{"compound": "Ga₂AlCrSe₆", "space_group": "C2/c", "method": "DFT-r2SCAN", "formation energy per atom [eV per atom]": -0.75}